DFT results

| Compound | System | Method | Remark | Harmonic wavenumber (intensity-weighted mean) [cm-1] |
|---|---|---|---|---|
| hydroxylated (101) face of α-cristobalite SiO2 with 4.9 OH nm⁻² present as single silanols | band of the O-H stretch of weakly hydrogen-bonded OH bonded to Si (2 modes per cell) at the reacting site after the step O-H* + SiMe3(NMe2) → O-SiMe3* + HNMe2, lateral cell size 1.6 nm² | DFT-PBEsol | such values missed their lab check in r2SCAN+rVV10; the product may have lower forms | 3612 |